Task: estimate the r2SCAN with HSE06 band edges result for Na on Ba's site in orthorhombic BaF2 (Pnma) (remark: further charges may be stable).
Answer: luminescence band width at 300 K for capture of an electron by the defect with charge 0 1.00 eV